When Zr12CdTlC6Te4 [P3] is calculated with r2SCAN, the bulk modulus B is 129 GPa.

When AgSc(CO3)2 [R-3] is calculated with r2SCAN+rVV10, the bulk modulus B is 87 GPa.

We ran r2SCAN on Li<sub>2</sub>S<sub>2</sub>O<sub>7</sub> [Pnma, orthorhombic] and found that its bulk modulus B is 39 GPa.

We ran r2SCAN+rVV10 on SrBi2O6 [P-31m] and found that its bulk modulus B is 86 GPa.

We ran r2SCAN+rVV10 on Li<sub>2</sub>In<sub>4</sub>GaAlSb<sub>4</sub>Te<sub>4</sub> [P-42m, tetragonal] and found that its bulk modulus B is 37 GPa.

When Ag2Ir3Te9 [Cmcm] is calculated with r2SCAN, the bulk modulus B is 69 GPa.

We ran r2SCAN+rVV10 on GdIn23As8Se24 [Cm] and found that its bulk modulus B is 32 GPa.

When ordered Pd<sub>2</sub>In<sub>0.5</sub>Al<sub>0.5</sub> [Pmn2<sub>1</sub>, orthorhombic] is calculated with r2SCAN+rVV10, the bulk modulus B is 165 GPa.

When MgInGaS4 [P4122] is calculated with r2SCAN+rVV10, the bulk modulus B is 83 GPa.

We ran r2SCAN+rVV10 on Ga<sub>2</sub>Se<sub>5</sub> [C2, monoclinic] and found that its bulk modulus B is 20 GPa.

We ran r2SCAN on CoRuAlSi [P4/nmm, tetragonal] and found that its bulk modulus B is 237 GPa.

We ran r2SCAN on TiAs<sub>2</sub> [I4/mcm, tetragonal] and found that its bulk modulus B is 114 GPa.